Calculated properties

formula; system; method; remark; result
scission of surface-bound Si2 to 2 surface-bound Si atoms on the Al/Rh termination of RhAl(110); -; harmonic transition-state theory on RPBE//rev-vdW-DF2; an adsorbate's atoms are at most weakly bonded to each other; "decadic logarithm of the forward rate coefficient in s⁻¹ at 200 °C 11.6; decadic logarithm of the forward rate coefficient in s⁻¹ at 300 °C 11.8; decadic logarithm of the forward rate coefficient in s⁻¹ at 400 °C 11.9"
SiClI3* → SiI3* + Cl* on the Si-terminated C54-TiSi2(111) surface; -; harmonic transition-state theory on RPBE//rev-vdW-DF2; "only an estimate, as no saddle converged; the reactant is unbound in this method, so this means little"; "decadic logarithm of the forward rate coefficient in s⁻¹ at 200 °C 7.9; decadic logarithm of the forward rate coefficient in s⁻¹ at 300 °C 8.7; decadic logarithm of the forward rate coefficient in s⁻¹ at 400 °C 9.2"
(CH3)3CNH* → (CH3)3CN* + H* on Mo(111); -; harmonic transition-state theory on rev-vdW-DF2; this method missed its lab check on barriers; "decadic logarithm of the forward rate coefficient in s⁻¹ at 200 °C 5.5; decadic logarithm of the forward rate coefficient in s⁻¹ at 300 °C 6.9; decadic logarithm of the forward rate coefficient in s⁻¹ at 400 °C 8.0; log10(k_rev/s⁻¹) at 300 °C, per site at unit coverages 3.8"
the reaction SiH2N(C(CH3)(NCH(CH3)2))(CH(CH3)2)* → iPr-amd* + SiH2* on Cu(111); iPr-amd: N,N'-diisopropylacetamidinate; harmonic transition-state theory on RPBE//rev-vdW-DF2; -; "decadic logarithm of the forward rate coefficient in s⁻¹ at 200 °C 0.7; decadic logarithm of the forward rate coefficient in s⁻¹ at 300 °C 2.7; decadic logarithm of the forward rate coefficient in s⁻¹ at 400 °C 4.1; log10(k_rev/s⁻¹) at 300 °C, per site at unit coverages 7.9"
RuCl4* → RuCl3* + Cl* on Ru/Si-terminated RuSi(110) with the CsCl structure; -; harmonic transition-state theory on rev-vdW-DF2; "this method missed its lab check on barriers; further bonds break past the saddle"; "decadic logarithm of the forward rate coefficient in s⁻¹ at 200 °C 9.5; decadic logarithm of the forward rate coefficient in s⁻¹ at 300 °C 10.1; decadic logarithm of the forward rate coefficient in s⁻¹ at 400 °C 10.6; log10(k_rev/s⁻¹) at 300 °C, per site at unit coverages 9.7; base-10 logarithm of the reactive sticking coefficient at 300 °C 0.0"
decomposition of adsorbed BOC(CF3)(CHC(CF3)(O)) to adsorbed hexafluoroacetylacetonate and an adsorbed boron atom on Ir(111); hfac: hexafluoroacetylacetonate; harmonic transition-state theory on RPBE//rev-vdW-DF2; "the barrier may be too low, as DFT didn't follow the whole path; a much lower path may exist"; "decadic logarithm of the forward rate coefficient in s⁻¹ at 200 °C -2.3; decadic logarithm of the forward rate coefficient in s⁻¹ at 300 °C 0.5; decadic logarithm of the forward rate coefficient in s⁻¹ at 400 °C 2.5; log10(k_rev/s⁻¹) at 300 °C, per site at unit coverages 8.6"
Al(C2H5)Cl2_ads → Al(C2H5)Cl_ads + Cl_ads on aluminum-terminated theta-phase CuAl2(001); -; harmonic transition-state theory on rev-vdW-DF2; this method missed its lab check on barriers; "decadic logarithm of the forward rate coefficient in s⁻¹ at 200 °C 10.0; decadic logarithm of the forward rate coefficient in s⁻¹ at 300 °C 10.5; decadic logarithm of the forward rate coefficient in s⁻¹ at 400 °C 10.9; log10(k_rev/s⁻¹) at 300 °C, per site at unit coverages 11.1; base-10 logarithm of the reactive sticking coefficient at 300 °C 0.0"
the reaction CO* → C* + O* on Al/Co-terminated CoAl(110); -; harmonic transition-state theory on rev-vdW-DF2; this method missed its lab check on barriers; "decadic logarithm of the forward rate coefficient in s⁻¹ at 200 °C -8.1; decadic logarithm of the forward rate coefficient in s⁻¹ at 300 °C -4.6; decadic logarithm of the forward rate coefficient in s⁻¹ at 400 °C -2.2; log10(k_rev/s⁻¹) at 300 °C, per site at unit coverages -0.1; base-10 logarithm of the reactive sticking coefficient at 300 °C -0.9"
reaction Ru(dmbd)* + O* → Ru* + CH3C(CH2)C(CH2)(CH3)O* on Ru(10-11); dmbd: 2,3-dimethylbutadiene; harmonic transition-state theory on optB88-vdW//rev-vdW-DF2; "the same calculation in rev-vdW-DF2 missed its lab check on barriers; the saddle is only one stage's, and another may be higher; DFT didn't follow the whole path"; "log10 of the forward reaction rate per site in s⁻¹ at unit coverages and 200 °C -16.4; log10 of the forward reaction rate per site in s⁻¹ at unit coverages and 300 °C -11.5; log10 of the forward reaction rate per site in s⁻¹ at unit coverages and 400 °C -8.1; log10(k_rev/s⁻¹) at 300 °C, per site at unit coverages -2.0"
W(C2H4)F5* fragmentation step giving WF5* + C2H4* on an W(110) slab; -; harmonic transition-state theory on r2SCAN+rVV10//rev-vdW-DF2; "the same calculation in rev-vdW-DF2 missed its lab check on barriers; a bond is so stretched that an adsorbate may be little more than its pieces; the saddle is mainly another motion than the bond's breaking"; "decadic logarithm of the forward rate coefficient in s⁻¹ at 200 °C 10.3; decadic logarithm of the forward rate coefficient in s⁻¹ at 300 °C 10.7; decadic logarithm of the forward rate coefficient in s⁻¹ at 400 °C 11.0"
CH3CH(CH2)CH3 ligand loss from Al(CH3CH(CH2)CH3)F* to give AlF* and CH3CH(CH2)CH3* on the Al-terminated γ-TiAl(110) surface; -; harmonic transition-state theory on r2SCAN+rVV10//rev-vdW-DF2; "the same calculation in rev-vdW-DF2 missed its lab check on barriers; the slab's lower magnetic state isn't used"; "decadic logarithm of the forward rate coefficient in s⁻¹ at 200 °C 6.7; decadic logarithm of the forward rate coefficient in s⁻¹ at 300 °C 7.8; decadic logarithm of the forward rate coefficient in s⁻¹ at 400 °C 8.5; log10(k_rev/s⁻¹) at 300 °C, per site at unit coverages 12.8"
Rh(CH2CHCH2)* decomposition to Rh* + CH2CHCH2* on Rh(111) in the presence of 11.9 preadsorbed O per nm²; 1.01 nm² cell; harmonic transition-state theory on rev-vdW-DF2; "this method missed its lab check on clean surfaces' barriers; the layer rearranges into a higher form than its reference, and a lower one may exist; the barrier may be too high, as the path starts above the reactants' lowest state"; "decadic logarithm of the forward rate coefficient in s⁻¹ at 200 °C -12.3; decadic logarithm of the forward rate coefficient in s⁻¹ at 300 °C -7.9; decadic logarithm of the forward rate coefficient in s⁻¹ at 400 °C -4.8; log10(k_rev/s⁻¹) at 300 °C, per site at unit coverages 0.4"
cyclo[CH(SiI2)CHCHCHCH]* ⟶ (Cp)* + SiI2* on NbSi2(10-12) with Si termination; -; harmonic transition-state theory on RPBE//rev-vdW-DF2; "a bond is so stretched that an adsorbate may be little more than its pieces; further bonds break past the saddle"; "decadic logarithm of the forward rate coefficient in s⁻¹ at 200 °C 4.9; decadic logarithm of the forward rate coefficient in s⁻¹ at 300 °C 6.5; decadic logarithm of the forward rate coefficient in s⁻¹ at 400 °C 7.6"
the reaction Hf(N(CH3)2)2(NH)* → Hf(N(CH3)2)(NH)* + N(CH3)2* on Hf/N-terminated HfN(100); -; harmonic transition-state theory on RPBE//rev-vdW-DF2; the program warned about an electronic state; "decadic logarithm of the forward rate coefficient in s⁻¹ at 200 °C -1.7; decadic logarithm of the forward rate coefficient in s⁻¹ at 300 °C 0.9; decadic logarithm of the forward rate coefficient in s⁻¹ at 400 °C 2.7; log10(k_rev/s⁻¹) at 300 °C, per site at unit coverages -0.3"
PtO* + * → Pt* + O* on Pt(111), with * a surface site; -; harmonic transition-state theory on rev-vdW-DF2; "this method missed its lab check on barriers; the barrier may be far too high, as the path may not begin at the reactant's lowest pose"; "decadic logarithm of the forward rate coefficient in s⁻¹ at 200 °C 3.6; decadic logarithm of the forward rate coefficient in s⁻¹ at 300 °C 5.1; decadic logarithm of the forward rate coefficient in s⁻¹ at 400 °C 6.2; log10(k_rev/s⁻¹) at 300 °C, per site at unit coverages 6.2"
the reaction SiH2Cl* → SiH2* + Cl* on Ni-terminated δ-Ni2Si(100) (axes b < a < c); -; harmonic transition-state theory on rev-vdW-DF2; this method missed its lab check on barriers; "decadic logarithm of the forward rate coefficient in s⁻¹ at 200 °C 8.3; decadic logarithm of the forward rate coefficient in s⁻¹ at 300 °C 9.1; decadic logarithm of the forward rate coefficient in s⁻¹ at 400 °C 9.7; log10(k_rev/s⁻¹) at 300 °C, per site at unit coverages 10.5"